DFT results

MgPb2Sn2S5 (space group Imm2); r²SCAN (remark: doubtful: the gap is so narrow that the bands may be inverted); CBM effective mass 0.23 m₀
MgZn5O6 (space group P-3m1); r2SCAN+D4; CBM effective mass 0.25 m₀
trigonal Rb6OPo2 (space group P-3m1, no. 164); rev-vdW-DF2; CBM effective mass 0.19 m₀
monoclinic CsAgH4N2 (space group Pm, no. 6); rMS-RPBEl; CBM effective mass 0.51 m₀